When PbHg4S5 [I4/mmm] is calculated with PET-OMat-S (machine-learned potential), the wavenumber of the lowest-lying optical phonon at the Brillouin zone centre (negative if imaginary) is 20.96 cm⁻¹.
When PrRhSi [P4/nmm] is calculated with PET-OMat-S (machine-learned potential), the ΔE_f is -0.9 eV/atom.
We ran PET-OMat-S (machine-learned potential) on half-Heusler ErNiBi and found that its bulk elastic modulus is 84 GPa.
When TaBi2 [Pnma] is calculated with DFT-LDA, the average DOS within approximately ±0.4 eV of the Fermi level is 0.733 states/eV per atom.
We ran LAK on Zr2Al2C3 [C2/m] and found that its average DOS within approximately ±0.2 eV of the Fermi level is 0.284 states/eV per atom.
When C4H8N10O8 [P-1] (-0.8% (010) biaxial strain) is calculated with rVV10, the strain energy E_s is 0.128 meV atom⁻¹ and the mean in-plane stress σ_∥ (positive = tensile) is -0.262 GPa.
When Ca2MgSi2Se7 [P-42_1m] is calculated with HSE, the calculated smallest valence-to-conduction band gap at the same k-point is 3.324 eV and the optical transition energy (median) is 6.763 eV.
We ran SevenNet-0 (machine-learned potential) on MnIr4Al5 [P4/mmm] and found that its volume per atom is 14 Å³ per atom.
When KRuO3 [Pm-3m] is calculated with r²SCAN, the theoretical density is 5.375 g/cc, the avg. NN distance r_NN is 2.097 Å, the length of lattice vector a is 3.874 Å and the average distance from the K site to its 3 nearest neighbors is 2.739 Å.
We ran HSE on YRuPO [P4/nmm] (+1% biaxial strain in the (001) plane, other dimensions held) and found that its calculated bandgap energy is 0.0 eV.
We ran r²SCAN on Al8N4AsP3 [Cm] (uniaxial strain ∥ [010]: +2.25%, transverse dimensions constant) and found that its calculated bandgap energy is 0.5 eV.
When CoReS4 [Cmmm] is calculated with PET-OMAD-S (machine-learned potential), the volume per atom is 16 Å³ per atom.
We ran r²SCAN on Ta3Au5 [P4/mmm] and found that its optical reflectivity at a wavelength of 589 nm is 53.24 %, its optical constant n at 589 nm is 3.773, its extinction coefficient at 589 nm is 3.081, its optical constant n at 193 nm is 1.561 and its extinction coefficient at 193 nm is 2.176.
We ran vdW-DF2 on Ag2O [R-3m] and found that its average DOS within approximately ±0.2 eV of the Fermi level is 0.780 states/eV per atom.
We ran HSE on HgGa4As4Se [R3m] (+3.6% axial strain in the [1-100] direction) and found that its volume per atom is 24 Å³ per atom.
We ran optPBE-vdW on TaW3Ni2 [Cmmm] and found that its volume per atom is 15 Å³ per atom.
We ran HSE on Ba2PtAl [R3m] and found that its average DOS within approximately ±0.2 eV of the Fermi level is 0.924 states/eV per atom and its average Fermi velocity is 3.128 10⁵ m/s.
We ran rVV10 on C8H6I4 [P-1] (at p = 4.5 GPa) and found that its calculated bandgap energy is 1.8 eV.
When LaLi3Al2 [P6/mmm] is calculated with vdW-DF-cx, the wavenumber of the lowest-lying optical phonon at the Brillouin zone centre (negative if imaginary) is 84.07 cm⁻¹.
When VFeCoNi [Pmmm] (lattice fixed to that of VFeCoAg) is calculated with MVS (remark: doubtful), the average DOS within approximately ±0.2 eV of the Fermi level is 0.737 states/eV per atom, the average Fermi velocity is 2.417 10⁵ m/s, the spin polarization near the Fermi level is -78.51 % and the highest spin moment of any atom is 2.668 μB.
When Zr3In2 [R-3m] (lattice fixed to that of Ti3In2) is calculated with r²SCAN, the average DOS within approximately ±0.2 eV of the Fermi level is 0.800 states/eV per atom.
When B1 thallium chloride (+2% (110) biaxial strain) is calculated with HSE, the calculated smallest valence-to-conduction band gap at the same k-point is 3.379 eV, the strain energy E_s is 1.988 meV atom⁻¹ and the mean in-plane stress σ_∥ (positive = tensile) is 0.509 GPa. Measurements on unstrained TlCl (Pm-3m) find a smallest direct gap of 3.42 eV.
We ran GGA-PBEsol on TaNb2Co8Al [R3m] (NM calculation) and found that its volume per atom is 12 Å³ per atom.
We ran HSE on SrAuIn2Ge [I4mm] and found that its average DOS within approximately ±0.2 eV of the Fermi level is 0.195 states/eV per atom.